{"formula": "threefold-coordinated C atom on a top-layer Si site (three C neighbors, one dangling bond) near the polar 4H-SiC/SiO2 interface in model 4", "case": "0.9 Å into the 4H-SiC from interface 1, the Si face, (0001), of 4H-SiC against SiO2, total charge 0, reaction: C• + H2 → C-H + H", "xc": "RPBE", "remark": "one path at one site in one model; the same calculation in HSE06 missed its lab check", "ΔEIS vs. DB⁰ + H2(g) [eV]": 0.45, "transition-state energy, ETS, with the bare neutral dangling bond and H2 in the gas phase as the energy zero [eV]": 1.05, "formation energy of the final state from the neutral dangling bond and gas-phase H2 [eV]": 0.98, "E(separated products) − E(separated reactants) [eV]": 0.70}